Compound & Space group & System & Theory & Mean density of states in a window of roughly ±0.4 eV centred on EF [states/eV per atom] & Degree of spin polarisation around EF [%] & M_tot per cell [μB] & max. atomic spin moment ms [μB] \\
\hline
Mn6Ni16P7 & Fm-3m & sulfur atom occupying a phosphorus lattice site (site 1 of 2), 1 in 7 & PBEsol & 0.478 & -16.20 & 23.23 & 3.441 \\